Simulation summary

Within r²SCAN+rVV10, tetragonal BaPdSe2S4 (space group P4_2/m) is found to have a net magnetic moment μ of 0.00 μB/atom.
Within r²SCAN, W10Os2C7 (space group R-3m) is found to have a net magnetic moment μ of 0.00 μB/atom.
orthorhombic molybdenum disilicide (space group F222) was studied in PBE, where its net magnetic moment μ equals 0.00 μB/atom.
rhombohedral Y2GeI2 (space group R-3m) was studied in rev-vdW-DF2, where its net magnetic moment μ equals 0.00 μB/atom.
trigonal SrIr2P2 (space group P3_121) was studied in r²SCAN, where its net magnetic moment μ equals 0.00 μB/atom.
hexagonal NiNb3Se6 (space group P6_322) was studied in PBE, where its net magnetic moment μ equals 0.00 μB/atom.
Within r²SCAN, hexagonal Zr3Os3SiB2 (space group P-62m) is found to have a net magnetic moment μ of 0.00 μB/atom.
Within r²SCAN, orthorhombic Ca2Co2GeC (space group Immm) is found to have a net magnetic moment μ of 0.00 μB/atom.
La2Sn5 (space group Cmmm) was studied in PBE, where its net magnetic moment μ equals 0.00 μB/atom.
SrPd3Al2 (space group P6/mmm) was studied in r²SCAN, where its net magnetic moment μ equals 0.00 μB/atom.
Within r²SCAN+rVV10, tetragonal Ba4Fe2S4I5 (space group I4/m) is found to have a net magnetic moment μ of 0.00 μB/atom.
KOs2O6 (space group P-31m) was studied in LDA, where its net magnetic moment μ equals 0.00 μB/atom.
Within r²SCAN+U, monoclinic Ni3O4 (space group C2/m) is found to have a net magnetic moment μ of 0.57 μB/atom.
Within r²SCAN+U, cubic K2LiCrF6 (space group Fm-3m) is found to have a net magnetic moment μ of 0.00 μB/atom.
Within r²SCAN+rVV10, tetragonal Rb2CuMnCl6 (space group I4/mmm) is found to have a net magnetic moment μ of 0.40 μB/atom.
Within r²SCAN+rVV10, monoclinic W2O3Cl4 (space group C2/m) is found to have a net magnetic moment μ of 0.00 μB/atom.
orthorhombic BaLaPS (space group Pnma) was studied in r²SCAN+rVV10, where its net magnetic moment μ equals 0.00 μB/atom.
tetragonal Co2GaAl (space group P4/mmm) was studied in r²SCAN, where its net magnetic moment μ equals 0.00 μB/atom.
orthorhombic BaRhSi (space group Pnma) was studied in optB86b-vdW, where its net magnetic moment μ equals 0.00 μB/atom.
orthorhombic CsSmZnTe3 (space group Cmcm) was studied in r²SCAN (remark: 4f moments left out), where its net magnetic moment μ equals 0.00 μB/atom.
Within r²SCAN, TbOF (space group R-3m) (remark: 4f moments left out) is found to have a net magnetic moment μ of 0.00 μB/atom.
Within optB86b-vdW, monoclinic Ta3AsSe5 (space group Cm) is found to have a net magnetic moment μ of 0.00 μB/atom.
Within r²SCAN+U, rhombohedral K3Ru2Cl9 (space group R3) is found to have a net magnetic moment μ of 0.00 μB/atom.
cubic germanium diiodide (space group Fd-3m) was studied in r²SCAN, where its net magnetic moment μ equals 0.00 μB/atom.
Within r²SCAN, cubic zinc peroxide is found to have a net magnetic moment μ of 0.00 μB/atom.
Within r²SCAN+rVV10, cinnabar-type HgSe (space group P3121) is found to have a net magnetic moment μ of 0.00 μB/atom.
Within PBE, tetragonal V5SiB2 (space group I4/mcm) is found to have a net magnetic moment μ of 0.00 μB/atom.
monoclinic NaCoF4 (space group P2_1/c) was studied in r²SCAN, where its net magnetic moment μ equals 0.00 μB/atom.
Within r²SCAN, Cu5Au4O11 (space group C2) (remark: the magnetic order is undecided) is found to have a net magnetic moment μ of 0.00 μB/atom.
Within r²SCAN+rVV10, KPdAlCl6 (space group P21/m) is found to have a net magnetic moment μ of 0.00 μB/atom.
rhombohedral FeSc2O4(OH) (space group R3m) was studied in r²SCAN, where its net magnetic moment μ equals 0.00 μB/atom.
Within r²SCAN+U, tetragonal LiMn2F6 (space group P4_2nm) is found to have a net magnetic moment μ of 0.00 μB/atom.